Computed values

With r2SCAN, we obtain for an O atom (bonded to 1 In, 1 Ga and 1 Zn; 3.23 Å from the defect) at an O vacancy holding one H (charge +1; as H on metal; the missing O was bonded to 2 In and 1 Ga; nearest metals Ga at 1.7 Å, In at 2.2 Å, In at 2.3 Å, Ga at 3.0 Å and Zn at 3.1 Å) in amorphous InGaZnO4 of low density (4.75 g/cm³) (remark: such values missed their lab check; a learned potential made the glass) a ¹⁷O quadrupole coupling constant (C_Q) of 3.63 MHz and an EFG asymmetry parameter η of 0.83.

With LAK on r²SCAN geometries, we obtain for an O atom (bonded to 3 In and 1 Zn; 3.41 Å from the defect) at an O vacancy (charge +2; the missing O was bonded to 2 In and 2 Zn; nearest metals Zn at 2.2 Å, Zn at 2.7 Å, In at 2.8 Å, In at 3.0 Å and Zn at 3.1 Å) in indium zinc oxide (amorphous, 1 In per 2 Zn) (remark: such values missed their lab check; a learned potential made the glass) a ¹⁷O quadrupole coupling constant (C_Q) of 2.09 MHz.

With r²SCAN with semicore states, we obtain for an O atom (bonded to 1 In and 2 Zn at 1.94 to 2.08 Å) in indium zinc oxide (amorphous, 2 In per 1 Zn) (defect-free, quenched sample 7) (remark: such values missed their lab check; a learned potential made the glass) a ¹⁷O quadrupole coupling constant (C_Q) of 6.27 MHz.

With r²SCAN with semicore states, we obtain for an O atom (bonded to 1 Ga and 3 Zn at 1.92 to 2.06 Å) in amorphous Ga-Zn oxide (Ga:Zn = 1:2) (defect-free, quenched sample 3) (remark: such values missed their lab check; a learned potential made the glass) a ¹⁷O quadrupole coupling constant (C_Q) of -1.97 MHz.

Calculations on an O atom (bonded to 2 In and 2 Zn; 3.09 Å from the defect) at an O vacancy (charge +2; the missing O was bonded to 4 Zn; nearest metals Zn at 2.5 Å, Zn at 2.6 Å, Zn at 2.6 Å, Zn at 2.9 Å and Zn at 3.0 Å) in amorphous In-Ga-Zn-O (In:Ga:Zn = 5:1:6) with r2SCAN (remark: such values missed their lab check; a learned potential made the glass) yield a ¹⁷O quadrupole coupling constant (C_Q) of 4.53 MHz and an EFG asymmetry parameter η of 0.14.

With HSE06 on r²SCAN geometries, we obtain for an O atom (bonded to 1 Ga and 2 Zn; 1.94 Å from the defect) at interstitial H (charge -1; as a hydroxyl; nearest metals Ga at 2.3 Å, Ga at 2.3 Å, Zn at 2.8 Å, Zn at 3.0 Å and In at 3.0 Å) in amorphous In-Ga-Zn-O (In:Ga:Zn = 1:2:1) (remark: such values missed their lab check; a learned potential made the glass; metals trap two of the electrons, and in HSE06 such forms are almost never as stable as charge +1; includes a lasting rearrangement of the glass) a ¹⁷O quadrupole coupling constant (C_Q) of 5.38 MHz.

With LAK on r²SCAN geometries, we obtain for an O atom (bonded to 4 In; 2.81 Å from the defect) at interstitial H (charge -1; as H on metal; nearest metals In at 1.8 Å, In at 2.3 Å, In at 2.5 Å, In at 3.1 Å and In at 3.1 Å) in amorphous In-Zn oxide (In:Zn = 5:1) (remark: such values missed their lab check; a learned potential made the glass; usually not the lowest form at this charge; includes a lasting rearrangement of the glass; the sign means little, as η is near 1) a ¹⁷O quadrupole coupling constant (C_Q) of 2.24 MHz.

Calculations on an O atom (bonded to 1 In and 2 Ga at 1.80 to 2.18 Å) (the 3rd highest in coupling of 3 such) in amorphous In-Ga oxide (In:Ga = 1:5) (defect-free, quenched sample 4) with r²SCAN with semicore states (remark: such values missed their lab check; a learned potential made the glass) yield a ¹⁷O quadrupole coupling constant (C_Q) of 4.83 MHz.